monoclinic HfO2 in P2_1/c, no. 14, niobium substituting for hafnium next to a vacancy on the oxygen sublattice, O site surrounded by 4 Hf atoms averaging 2.20 Å away, m_tot(q = 0) = 1 μB, m_tot(q = -1) = 2 μB
functional: hybrid DFT (HSE06)
ΔQ (0/-1): 1.56 amu^½ Å
max. atomic displacement, 0/-1: 0.10 Å

diamond cubic Si in Fd-3m, Ag on Si's site next to interstitial H, net spin 1 μB at charge +1 and 2 μB at charge 0
functional: hybrid DFT (HSE06)
remark: the spin is unsure
ΔQ (+1/0): 2.17 amu^½ Å
max. atomic displacement, +1/0: 0.15 Å

4H-SiC, interstitial silver atom, M_tot = 0 μ_B at q = +1, M_tot = 1 μ_B at q = 0
functional: HISS
remark: one charge is never the lowest (negative U)
ΔQ (+1/0): 8.38 amu^½ Å
max. atomic displacement, +1/0: 0.77 Å

beta-Si3N4, germanium substituting for nitrogen, 3-fold Si-coordinated N site, mean distance 1.74 Å, total magnetic moment 0 μB for q = +3 and 1 μB for q = +2, metastable configuration for q = +2
functional: DFT (r2SCAN)
remark: it has rearranged away from the named sites; one charge is never the lowest (negative U)
ΔQ (+3/+2): 3.88 amu^½ Å
max. atomic displacement, +3/+2: 0.41 Å

GaN, fluorine substituting for nitrogen next to a vacancy on the gallium sublattice, M_tot = 1 μ_B at q = +2, M_tot = 2 μ_B at q = +1
functional: hybrid DFT (HSE06)
remark: the spin is unsure; may be a broken-symmetry spin state
ΔQ (+2/+1): 1.92 amu^½ Å
max. atomic displacement, +2/+1: 0.20 Å